crystal  space group  functional  result
Ac4TiO4Se4  C2/m  DFT (r2SCAN)  distance to the next valence band 0.11 eV
K3LiRhO4  C2/c  DFT (r2SCAN)  computed band gap 1.4 eV